{"formula": "V_O–2H complex near the a-Al2O3/β-Ga2O3(-201) interface", "case": "site 3.3 Å deep in the β-Ga2O3 layer from interface 1", "xc": "DFT-HSE06", "remark": "one site in one model; a metastable level; this method missed its lab check", "(+1/0) defect level above E_V of β-Ga2O3 [eV]": 2.54}
{"formula": "an O vacancy near the interface of amorphous SiO2 on β-Ga2O3(-201)", "case": "0.9 Å into the β-Ga2O3 from interface 2, at a site bonded to 3 Ga", "xc": "DFT-HSE06", "remark": "one site in one model; a metastable level; this method missed its lab check", "(+1/0) defect level above E_V of β-Ga2O3 [eV]": 1.92, "transition level below conduction band of β-Ga2O3 (+1/0) [eV]": 2.28, "+1/0 CTL referenced to the VBM of amorphous SiO2 [eV]": 2.28, "CTL (+1/0) depth below the a-SiO2 CBM [eV]": 5.19}